We ran DFT-HSE06 on N on O's site in Sr2CuGaO3S (P4/nmm) (site 4f at 0.75 0.25 0.29) (remark: further charges may be stable) and found that its (0/-) charge transition level above the VBM is 0.41 eV and its (0/-) charge transition level below the CBM is 1.65 eV.
When the (001) surface of SmTe2 (P4/nmm) (ending in Te over Sm) is calculated with r2SCAN+rVV10, the mean of the two principal surface stresses (tension positive) is 2.0 N/m.
We ran DFT-r2SCAN on Ca3Cu4Al2(001) (C2/m) (outermost layer Ca, subsurface Cu) and found that its work function Φ is 2.67 eV.
When the (100) surface of L10 FeNi (P4/mmm) (ending in Ni over Fe) is calculated with DFT-r2SCAN, the work function Φ is 4.32 eV.
We ran r2SCAN+rVV10 with HSE06 band edges on Li at the Cd position (Li_Cd) in Cd4TeSe3 (Pmm2) (1b position, fractional coordinates 0, 0.5, 0.04, optimal growth conditions for forming the defect) and found that its formation energy at the VBM for charge state 0 is 1.02 eV and its formation energy at the VBM for charge state -1 is 1.07 eV.
We ran DFT-r2SCAN on the (11-2) surface of SrHf(AsO4)2 (C2/m) (ending in O over O and O) and found that its E_surf is 0.66 J/m².
When HfZr4N5(310) (I4/m) (outermost layer HfZr4N5, subsurface HfZr4N5) is calculated with DFT-r2SCAN, the mean of the two principal surface stresses (tension positive) is 4.1 N/m.
We ran r2SCAN with HSE06 band edges on Mg at the Al position (Mg_Al) in GaAl7N8 (Cm) (lattice site 2a (0.09 0 0.67), growth environment most favourable for its incorporation) (remark: further charges may be stable) and found that its formation energy at the VBM for charge state 0 is 2.12 eV and its formation energy at the VBM for charge state -1 is 3.15 eV.